With HISS, we obtain for Rb2NaCaF6 [Fm-3m, no. 225] (12 GPa) (remark: doubtful: a missing or small moment may come from starting with too little spin, or none) a computed band gap of 0.00 eV.
With r²SCAN, we obtain for MgFeF6 [R-3, no. 148] (biaxial ε∥ = +2.4%, (0001) plane) (remark: doubtful: two programs disagree under PBEsol) a lattice constant a of 5.150 Å, a lattice constant c of 13.07 Å, a density of 3.220 g/cm³ and a mean distance to the nearest neighbour of 1.852 Å.
With GGA-PBEsol, we obtain for LaPdCuZn [R3m] (-1.2% biaxial strain in the (11-20) plane) (remark: without LO-TO splitting) a highest zone-center phonon frequency of 212 cm-1.
With LAK, we obtain for AuPd [I41/amd, no. 141] (remark: doubtful) a mean Fermi velocity of 4.210 10⁵ m/s.
Calculations on GaAl2P3 [P31m, no. 157] with GGA-PBEsol yield a formation energy of -0.52 eV/atom.
With PET-OMat-S (machine-learned potential), we obtain for V4W [R-3m, no. 166] an elastic constant C44 of 43.58 GPa, a Poisson's ratio (Hill average) of 0.423, a longitudinal speed of sound in a polycrystal of 4.998 km/s, a transverse speed of sound in a polycrystal of 1.828 km/s and an elastic Debye temperature of 256.5 K.
With HSE, we obtain for AlNbO4 [Pnc2, no. 30] a volume of 10.0 Å³/atom.
Calculations on stannite Cu2HgGeS4 [I-42m, no. 121] (ε_[110] = -1.5%, uniaxial) with GGA-PBEsol (remark: doubtful: the gap is so narrow that the bands may be crossed or inverted) yield a computed smallest direct gap of 0.054 eV. When unstrained Cu2HgGeS4 (high-temperature orthorhombic, Pmn21) is measured, the band gap is 1.6 eV.